With transition-state theory with Eckart tunneling on CCSD(T)//ωB97X-D3(BJ), we obtain for the gas-phase ligand-exchange reaction NbCl5 + SiH2Cl2 → NbHCl4 + SiHCl3 (remark: not checked against measurements; its basis overbinds saddles with such heavy atoms, so the barrier is probably too low) a log10 of the rate constant in cm³ molecule⁻¹ s⁻¹ (100 °C, high-pressure limit) of -24.7, a log10 of the rate constant in cm³ molecule⁻¹ s⁻¹ (200 °C, high-pressure limit) of -22.6, a log10 of the rate constant in cm³ molecule⁻¹ s⁻¹ (300 °C, high-pressure limit) of -21.3 and a log10 of the rate constant in cm³ molecule⁻¹ s⁻¹ (400 °C, high-pressure limit) of -20.3.
With transition-state theory with Eckart tunneling on CCSD(T)//ωB97X-D3(BJ), we obtain for the homogeneous gas-phase silylation step In(CH3)3 + SiHCl3 → In(SiCl3)(CH3)2 + CH4 (remark: not checked against measurements; its basis overbinds saddles with such heavy atoms, so the barrier is probably too low) a log10 of the rate constant in cm³ molecule⁻¹ s⁻¹ (100 °C, high-pressure limit) of -32.6, a log10 of the rate constant in cm³ molecule⁻¹ s⁻¹ (200 °C, high-pressure limit) of -29.0, a log10 of the rate constant in cm³ molecule⁻¹ s⁻¹ (300 °C, high-pressure limit) of -26.6 and a log10 of the rate constant in cm³ molecule⁻¹ s⁻¹ (400 °C, high-pressure limit) of -24.8.
With transition-state theory with Eckart tunneling on PBE0-D3(BJ)//ωB97X-D3(BJ), we obtain for the gas-phase reaction MoOCl4 + Si(OOH)(OSiH3)3 → MoO(OOSi(OSiH3)3)Cl3 + HCl (second reactant: a molecular model of a hydroperoxide; surface modeled: silica) (remark: not checked against measurements) a log10 of the rate constant in cm³ molecule⁻¹ s⁻¹ (100 °C, high-pressure limit) of -17.6, a log10 of the rate constant in cm³ molecule⁻¹ s⁻¹ (200 °C, high-pressure limit) of -17.4, a log10 of the rate constant in cm³ molecule⁻¹ s⁻¹ (300 °C, high-pressure limit) of -17.3 and a log10 of the rate constant in cm³ molecule⁻¹ s⁻¹ (400 °C, high-pressure limit) of -17.2.
Calculations on the gas-phase ligand exchange Ru(Me-amd)2(CO)2 + Al(CH3)3 → Ru(Me-amd)(CH3)(CO)2 + Al(Me-amd)(CH3)2 (Me-amd: N,N'-dimethylacetamidinate) with transition-state theory with Eckart tunneling on ωB97M-V//ωB97X-D3(BJ) (remark: not checked against measurements; overstated, as the saddle lies below the reactants) yield a log10 of the rate constant in cm³ molecule⁻¹ s⁻¹ (100 °C, high-pressure limit) of -13.8, a log10 of the rate constant in cm³ molecule⁻¹ s⁻¹ (200 °C, high-pressure limit) of -14.4, a log10 of the rate constant in cm³ molecule⁻¹ s⁻¹ (300 °C, high-pressure limit) of -14.8 and a log10 of the rate constant in cm³ molecule⁻¹ s⁻¹ (400 °C, high-pressure limit) of -15.0.
With transition-state theory with Eckart tunneling on PBE0-D3(BJ)//ωB97X-D3(BJ), we obtain for the gas-phase reaction MoO2Br2 + SiH(OSiH3)3 → MoH(O)(OSi(OSiH3)3)Br2 (second reactant: a molecular model of a hydride; surface modeled: silica) (remark: not checked against measurements) a log10 of the rate constant in cm³ molecule⁻¹ s⁻¹ (100 °C, high-pressure limit) of -24.4, a log10 of the rate constant in cm³ molecule⁻¹ s⁻¹ (200 °C, high-pressure limit) of -22.7, a log10 of the rate constant in cm³ molecule⁻¹ s⁻¹ (300 °C, high-pressure limit) of -21.6 and a log10 of the rate constant in cm³ molecule⁻¹ s⁻¹ (400 °C, high-pressure limit) of -20.8.
Calculations on the gas-phase abstraction reaction of MoBr4 with SiH3 to give MoBr3 and SiH3Br with transition-state theory with Eckart tunneling on PW6B95-D3(BJ)//ωB97X-D3(BJ) (remark: not checked against measurements; in ωB97M-V at 300 °C it's limited by collisions, so only an upper bound; overstated, as the saddle lies below the reactants) yield a log10 of the rate constant in cm³ molecule⁻¹ s⁻¹ (100 °C, high-pressure limit) of -9.4, a log10 of the rate constant in cm³ molecule⁻¹ s⁻¹ (200 °C, high-pressure limit) of -9.3, a log10 of the rate constant in cm³ molecule⁻¹ s⁻¹ (300 °C, high-pressure limit) of -9.4 and a log10 of the rate constant in cm³ molecule⁻¹ s⁻¹ (400 °C, high-pressure limit) of -9.6.
Calculations on the homogeneous gas-phase silylation step TiBr4 + Si2H6 → Ti(SiH3)Br3 + SiH3Br with transition-state theory with Eckart tunneling on PBE0-D3(BJ)//ωB97X-D3(BJ) (remark: not checked against measurements) yield a log10 of the rate constant in cm³ molecule⁻¹ s⁻¹ (100 °C, high-pressure limit) of -35.4, a log10 of the rate constant in cm³ molecule⁻¹ s⁻¹ (200 °C, high-pressure limit) of -30.9, a log10 of the rate constant in cm³ molecule⁻¹ s⁻¹ (300 °C, high-pressure limit) of -27.9 and a log10 of the rate constant in cm³ molecule⁻¹ s⁻¹ (400 °C, high-pressure limit) of -25.8.
Calculations on the Al(CH2)(CH3)Cl + H2 abstraction channel of the gas-phase H + Al(CH3)2Cl reaction with transition-state theory with Eckart tunneling on CCSD(T)//ωB97X-D3(BJ) (remark: this method's rates of abstraction were about tenfold off measurements) yield a log10 of the rate constant in cm³ molecule⁻¹ s⁻¹ (100 °C, high-pressure limit) of -14.9, a log10 of the rate constant in cm³ molecule⁻¹ s⁻¹ (200 °C, high-pressure limit) of -14.0, a log10 of the rate constant in cm³ molecule⁻¹ s⁻¹ (300 °C, high-pressure limit) of -13.4 and a log10 of the rate constant in cm³ molecule⁻¹ s⁻¹ (400 °C, high-pressure limit) of -12.9.